{"compound": "AlPd3Sc4", "space_group": "P4/mmm", "method": "DFT-r2SCAN", "elastic modulus c11 [GPa]": 151, "elastic modulus c12 [GPa]": 85.0, "elastic modulus c13 [GPa]": 88.2, "elastic modulus c33 [GPa]": 131, "elastic modulus c44 [GPa]": 50.3, "elastic modulus c66 [GPa]": 56.1}
{"compound": "CaPtF6", "space_group": "R-3", "method": "DFT-r2SCAN", "elastic modulus c11 [GPa]": 30.8, "elastic modulus c12 [GPa]": 0.9, "elastic modulus c13 [GPa]": 19.5, "elastic modulus c33 [GPa]": 51.4, "elastic modulus c44 [GPa]": 30.0, "elastic modulus c14 [GPa]": -13.5}
{"compound": "C14H32Gd2O28", "space_group": "P-1", "method": "r2SCAN+rVV10", "elastic modulus c44 [GPa]": 19.8, "elastic modulus c55 [GPa]": 18.6, "elastic modulus c66 [GPa]": 15.2, "elastic modulus c14 [GPa]": -6.8, "elastic modulus c15 [GPa]": 4.5, "elastic modulus c16 [GPa]": -6.5}
{"compound": "LiVP2O7", "space_group": "P21", "method": "r2SCAN+U", "elastic modulus c11 [GPa]": 155, "elastic modulus c12 [GPa]": 41.6, "elastic modulus c13 [GPa]": 48.1, "elastic modulus c22 [GPa]": 120, "elastic modulus c23 [GPa]": 52.2, "elastic modulus c33 [GPa]": 132}
{"compound": "antifluorite dimagnesium plumbide", "measured": "C11 = 71.7 GPa, C12 = 22.1 GPa, C44 = 30.9 GPa", "method": "DFT-r2SCAN", "elastic modulus c11 [GPa]": 79.9, "elastic modulus c12 [GPa]": 23.2, "elastic modulus c44 [GPa]": 36.4}
{"compound": "ScFe2Si2", "space_group": "I4/mmm", "method": "DFT-r2SCAN", "elastic modulus c11 [GPa]": 170, "elastic modulus c12 [GPa]": 128, "elastic modulus c13 [GPa]": 85.8, "elastic modulus c33 [GPa]": 271, "elastic modulus c44 [GPa]": 78.2, "elastic modulus c66 [GPa]": 104}
{"compound": "Al2Cu2SSe3", "space_group": "C2", "method": "DFT-r2SCAN", "elastic modulus c44 [GPa]": 44.0, "elastic modulus c55 [GPa]": 29.3, "elastic modulus c66 [GPa]": 46.5, "elastic modulus c15 [GPa]": -11.1, "elastic modulus c25 [GPa]": 1.5, "elastic modulus c35 [GPa]": 12.3}
{"compound": "titanium iodate", "space_group": "P-1", "method": "DFT-r2SCAN", "elastic modulus c24 [GPa]": 0.4, "elastic modulus c25 [GPa]": 7.2, "elastic modulus c26 [GPa]": 3.5, "elastic modulus c34 [GPa]": 12.6, "elastic modulus c35 [GPa]": 4.6, "elastic modulus c36 [GPa]": 0.6}
{"compound": "CaGe2Pd", "space_group": "Immm", "method": "DFT-r2SCAN", "elastic modulus c44 [GPa]": 38.9, "elastic modulus c55 [GPa]": 19.6, "elastic modulus c66 [GPa]": 36.6}
{"compound": "NdRhSi3", "space_group": "I4mm", "method": "DFT-r2SCAN", "elastic modulus c11 [GPa]": 203, "elastic modulus c12 [GPa]": 81.0, "elastic modulus c13 [GPa]": 86.7, "elastic modulus c33 [GPa]": 224, "elastic modulus c44 [GPa]": 68.6, "elastic modulus c66 [GPa]": 57.4}
{"compound": "Ca3P", "space_group": "P2_1/m", "method": "r2SCAN+rVV10", "elastic modulus c46 [GPa]": 0.6}
{"compound": "As2P", "space_group": "C2/m", "method": "r2SCAN+rVV10", "elastic modulus c11 [GPa]": 29.6, "elastic modulus c12 [GPa]": 7.1, "elastic modulus c13 [GPa]": 5.9, "elastic modulus c22 [GPa]": 136, "elastic modulus c23 [GPa]": 23.9, "elastic modulus c33 [GPa]": 34.6}
{"compound": "Cr2FeNRh", "space_group": "Pmm2", "method": "DFT-r2SCAN", "elastic modulus c44 [GPa]": 84.0, "elastic modulus c55 [GPa]": 77.7, "elastic modulus c66 [GPa]": 92.8}
{"compound": "Cr2LuSi2", "space_group": "I4/mmm", "method": "DFT-r2SCAN", "elastic modulus c11 [GPa]": 155, "elastic modulus c12 [GPa]": 84.2, "elastic modulus c13 [GPa]": 58.6, "elastic modulus c33 [GPa]": 234, "elastic modulus c44 [GPa]": 85.8, "elastic modulus c66 [GPa]": 72.4}
{"compound": "Cu(NH3)2CO3", "space_group": "P2_1/c", "method": "r2SCAN+rVV10", "elastic modulus c44 [GPa]": 17.3, "elastic modulus c55 [GPa]": 16.4, "elastic modulus c66 [GPa]": 16.6, "elastic modulus c15 [GPa]": -6.8, "elastic modulus c25 [GPa]": -5.9, "elastic modulus c35 [GPa]": -1.8}
{"compound": "HgMgO2", "space_group": "C2/c", "method": "DFT-r2SCAN", "elastic modulus c44 [GPa]": 38.5, "elastic modulus c55 [GPa]": 49.9, "elastic modulus c66 [GPa]": 29.3, "elastic modulus c15 [GPa]": 57.1, "elastic modulus c25 [GPa]": 8.3, "elastic modulus c35 [GPa]": -32.4}
{"compound": "Ni(VO)2(PO4)2", "space_group": "P21/c", "method": "r2SCAN+U", "elastic modulus c46 [GPa]": -3.5}
{"compound": "Al3Sc2Zn3", "space_group": "Pmmm", "method": "DFT-r2SCAN", "elastic modulus c44 [GPa]": 77.7, "elastic modulus c55 [GPa]": 80.9, "elastic modulus c66 [GPa]": 76.5}
{"compound": "B2FeGeO6", "space_group": "P-1", "method": "r2SCAN+U", "elastic modulus c44 [GPa]": 53.1, "elastic modulus c55 [GPa]": 50.1, "elastic modulus c66 [GPa]": 123, "elastic modulus c14 [GPa]": -29.3, "elastic modulus c15 [GPa]": 7.1, "elastic modulus c16 [GPa]": -10.9}
{"compound": "HfMnZn4", "space_group": "F-43m", "method": "DFT-r2SCAN", "elastic modulus c11 [GPa]": 179, "elastic modulus c12 [GPa]": 69.3, "elastic modulus c44 [GPa]": 65.2}
{"compound": "BaNiAl4", "space_group": "Cmcm", "method": "DFT-r2SCAN", "elastic modulus c11 [GPa]": 133, "elastic modulus c12 [GPa]": 30.6, "elastic modulus c13 [GPa]": 49.0, "elastic modulus c22 [GPa]": 89.8, "elastic modulus c23 [GPa]": 24.7, "elastic modulus c33 [GPa]": 121}
{"compound": "CoNi4Ru", "space_group": "C2/m", "method": "DFT-r2SCAN", "elastic modulus c46 [GPa]": 1.0}
{"compound": "C10H14N2O2S", "space_group": "P-1", "method": "r2SCAN+rVV10", "elastic modulus c24 [GPa]": 0.2, "elastic modulus c25 [GPa]": -1.8, "elastic modulus c26 [GPa]": -2.1, "elastic modulus c34 [GPa]": -2.6, "elastic modulus c35 [GPa]": 0.1, "elastic modulus c36 [GPa]": 0.7}
{"compound": "C5H8O5", "space_group": "C2", "method": "r2SCAN+rVV10", "elastic modulus c46 [GPa]": 0.5}